- β-Si3N4 (space group P63/m), Au interstitial defect, charge +1: r2SCAN + T-matrix (remark: not checked against measurements; the defect's scattering is probably a little low; a charged defect's resonance can depend on the cell's size; this method makes the pure crystal's conductivity far too high) lowest resonant phonon-scattering frequency, sharp or broad, from the scattering phase shifts 1.5 THz
- 4H-SiC, H interstitial defect, 4H polytype, charge +1: r2SCAN + T-matrix (remark: not checked against measurements; the defect's scattering is probably a little low; a charged defect's resonance can depend on the cell's size; rough, as an atom is too loosely held to be harmonic) lowest resonant phonon-scattering frequency, sharp or broad, from the scattering phase shifts 4.1 THz
- c-Si, substitutional Sr atom, charge +1, 1 unpaired electron, Sr relaxed off the site: PBEsol (partly with r2SCAN force constants) + T-matrix (remark: not checked against measurements; leaves out scattering by the defect's spin or reorientation; rough, as its spin state depends on the k-points; rough, as an atom is too loosely held to be harmonic; rough, as it relaxed to another structure than r2SCAN's; that move may be an artifact of one k-point; sensitive to a small gap between the defect's levels) lowest resonant phonon-scattering frequency, sharp or broad, from the scattering phase shifts 0.77 THz
- corundum-type Ga2O3, Zn interstitial defect, charge +2: HSE06 (partly with r2SCAN force constants) + T-matrix (remark: not checked against measurements; the defect's scattering is probably a little low; a charged defect's resonance can depend on the cell's size) lowest resonant phonon-scattering frequency, sharp or broad, from the scattering phase shifts 3.0 THz